Task: estimate the DFT (LDA) result for AlInP2 (P-4m2).
Answer: bulk modulus 80 GPa

Q: What does LAK give for hexagonal cadmium(II) selenide(10-10) (14.8 Å thin film) (remark: doubtful: it includes the strain energy of another functional's geometry)?
A: The surface energy is 0.35 J/m².